amorphous Ga-Zn oxide (Ga:Zn = 1:1), O atom (of a hydroxyl; neighbours Zn at 2.06 Å (which has 5 O), Zn at 2.08 Å (4 O), Ga at 2.09 Å (5 O); H at 0.974 Å; 0.97 Å from the defect) at interstitial H (charge -1; as a hydroxyl; nearest metals Zn at 2.5 Å, Ga at 2.6 Å, Ga at 2.6 Å, Zn at 2.7 Å and Zn at 2.9 Å) by HSE06 ΔSCF on r2SCAN geometries (remark: a learned potential made the glass; metals trap two of the electrons; without the cell's charged background, about 0.2 eV higher per unit of positive charge) → core-level O 1s binding-energy shift (relative to its element's mean in the defect-free film) 0.71 eV
hydroxylated wz-ZnO(0001) (5.6 μ-OH nm⁻²), surface Zn atom (bonded to 4 O; 1.2 Å below the adsorbate-free surface's top heavy atom) beside intact adsorbed trisilylamine, adsorbate coverage of 0.92 per nm² by r2SCAN+rVV10 (remark: the slab has an unscreened polarization field; at best metastable, as a reacted form is lower; a bond of the surface opens) → shortest bond length Zn-O 1.97 Å, longest bond length Zn-O 2.17 Å
the reaction Co(tmeda)Cl2* + SiCl3* → Co(tmeda)Cl* + SiCl4* on Co/Si-terminated CoSi2(110), tmeda: tetramethylethylenediamine by harmonic transition-state theory on optB88-vdW//rev-vdW-DF2 (remark: the same calculation in rev-vdW-DF2 missed its lab check on barriers; only an estimate, as no saddle converged; further bonds break past the saddle) → log10 of the backward rate constant in s⁻¹ (300 °C, per site at unit coverages) 13.1
monoclinic arsenic triselenide [P2<sub>1</sub>/c], gold at the arsenic position, 4e site, 3-fold Se coordination, ⟨d⟩ = 2.43 Å by DD-RSH-CAM → distance from the Au atom to its nearest neighbour, Se (charge +2) 2.47 Å, displacement of the Au atom from the lattice site (charge +2) 1.64 Å, distance from the Au atom to its nearest neighbour, Se (charge 0) 2.42 Å, displacement of the Au atom from the lattice site (charge 0) 1.01 Å, distance from the Au atom to its nearest neighbour, Se (charge -1) 2.44 Å, displacement of the Au atom from the lattice site (charge -1) 1.01 Å
Si–H bond-breaking reaction of Si(SiH<sub>3</sub>)<sub>3</sub>–H, a cluster model for Si, with F⁻(aq), etchant at 1 mol/L, no additional explicit waters, associative path by PBE0-D3(BJ)/SMD//B3LYP-D4 (remark: this method missed its lab check; no saddle was found, so a constrained structure stands in for it; in ωB97M-V/SMD it lies below a neighboring minimum, so is no barrier from that side; with so few waters the separated reactants lie too high, so the etchant seems too reactive) → Gibbs energy of the second transition state relative to the separated reactants (Si-H breaks, 25 °C) 76.9 kJ/mol
adsorbed Zn3 cluster on an α-cristobalite SiO<sub>2</sub>(101) slab with areal densities of 2.4 nm⁻² for OSi(CH3)3 and 2.4 nm⁻² for OH, most favorable adsorption geometry found, cluster unreacted with the surface by r2SCAN+rVV10 (remark: this method missed its lab check; an atom lies within the surface) → energy per atom relative to the bulk metal 1.36 eV, binding energy per atom against free atoms (positive if bound) 0.33 eV
rhombohedral lanthanum aluminate, titanium at the aluminum position, charge +1, atom: Al with 6 O at 1.88 to 1.91 Å, 3.8 Å from the defect by HSE06 ΔSCF on r2SCAN geometries (remark: such values missed their lab check, which had only other elements) → core-level Al 2p binding-energy shift (relative to the perfect crystal) 0.10 eV
zircon-type hafnium silicate, oxygen vacancy next to nitrogen at the oxygen position, charge +3, C1 symmetry, local vibrational mode: the highest of 2, an asymmetric O-N-Si stretch, in a phonon gap by RPBE at r2SCAN's lattice (remark: its lab check passed, but had no case like this) → harmonic wavenumber 755 cm-1
4H-silicon carbide [P6<sub>3</sub>mc], scandium at the silicon position next to beryllium at the silicon position, 4H polytype, charge -2, spin 1/2, on the hexagonal site of Si and the quasi-cubic site of Si, about Cs symmetry, nucleus: C with 4 Si at 1.86 to 1.91 Å, 2.81 Å from the atom with the most spin, mean of 2 alike by HSE06 → principal ¹³C hyperfine value (smallest in size) 12.5 MHz, principal ¹³C hyperfine value (middle in size) 12.7 MHz, principal ¹³C hyperfine value (largest in size) 27.4 MHz, core-polarization part of the isotropic ¹³C hyperfine coupling -4.91 MHz
gas-phase reaction Al(CH<sub>3</sub>CH(CH<sub>3</sub>)O)(CH<sub>3</sub>)<sub>2</sub> + CH<sub>3</sub>CH<sub>2</sub>OH → Al(CH<sub>3</sub>CH(CH<sub>3</sub>)O)(CH<sub>3</sub>CH<sub>2</sub>O)(CH<sub>3</sub>) + CH<sub>4</sub> by transition-state theory with Eckart tunneling on ωB97M-V//ωB97X-D3(BJ) (remark: this method missed its lab check on rates; overstated, as the saddle lies below the reactants) → log10 of the rate constant in cm³ molecule⁻¹ s⁻¹ (100 °C, high-pressure limit) -14.2, log10 of the rate constant in cm³ molecule⁻¹ s⁻¹ (200 °C, high-pressure limit) -14.6, log10 of the rate constant in cm³ molecule⁻¹ s⁻¹ (300 °C, high-pressure limit) -14.8, log10 of the rate constant in cm³ molecule⁻¹ s⁻¹ (400 °C, high-pressure limit) -14.9
wurtzite AlN [P63mc], Ga on Al's site next to S on N's site, in its lowest form at each charge by r2SCAN (remark: not checked against measurements) → lowest principal value of the elastic dipole (positive if it expands the crystal) (charge -1, Fermi level at the valence band top) 23.6 eV, middle principal value of the elastic dipole (positive if it expands the crystal) (charge -1, Fermi level at the valence band top) 27.4 eV, highest principal value of the elastic dipole (positive if it expands the crystal) (charge -1, Fermi level at the valence band top) 28.2 eV
AlH(CH<sub>3</sub>)<sub>2</sub>Cl* → AlH(CH<sub>3</sub>)<sub>2</sub>* + Cl* step on the (001) face of Al/Cu-terminated η2-CuAl, indexed with b < c < a by r2SCAN+rVV10//rev-vdW-DF2 (remark: this method puts whole depositions too far uphill) → reaction energy (each species adsorbed separately) -0.15 eV